Calculated properties

Q: What does HSE06 give for Ge-site In (InGe) in CaRh6Ge3Sb [P-6m2] (1 in 9)?
A: The substitution energy is 1.14 eV.

Q: What does LDA give for Ga8N3As4Sb [P3m1]?
A: The density of electronic states g(E) within roughly 0.4 eV on either side of the Fermi level is 0.127 states/eV per atom.

Q: What does r²SCAN give for Rb2KNbO4 [I-42m]?
A: The lattice parameter along the a axis is 5.697 Å and the c lattice constant is 11.57 Å.

Task: estimate the r2SCAN+D3(BJ) result for ordered HfS1.5Se0.5 [P-3m1].
Answer: calculated Eg (direct) 1.237 eV